Calculated properties

We ran PBE0-D3(BJ)//ωB97X-D3(BJ) on gaseous SiH3F (name: fluorosilane) (remark: not checked against measurements) and found that its AIE (cation is a loosely bound fragment complex) is 11.00 eV. We ran ωB97M-V//ωB97X-D3(BJ) on gaseous AlOCl2⁺ (rearranged, cation of: dichlorooxoaluminium) and found that its 2S+1 (ground state) is 1.